Calculated properties

With r2SCAN+rVV10 on rescaled r2SCAN geometries, we obtain for helium in an interstitial position in Ti2N (titanium nitride) (space group P42/mnm, No. 136) (He partial pressure 1 bar, compound phases not considered) (remark: not checked against measurements) a base-10 logarithm of the solid solubility of helium at 100 °C in atoms per matrix atom of -48.1, a base-10 logarithm of the solid solubility of helium at 400 °C in atoms per matrix atom of -29.2 and a base-10 logarithm of the solid solubility of helium at 800 °C in atoms per matrix atom of -20.4.

Calculations on helium in an interstitial position in Ta (space group P42/mnm, No. 136) (He partial pressure 1 bar, compound phases not considered) with RPBE on rescaled r2SCAN geometries (remark: not checked against measurements) yield a base-10 logarithm of the solid solubility of helium at 100 °C in atoms per matrix atom of -52.2, a base-10 logarithm of the solid solubility of helium at 400 °C in atoms per matrix atom of -31.8 and a base-10 logarithm of the solid solubility of helium at 800 °C in atoms per matrix atom of -22.3.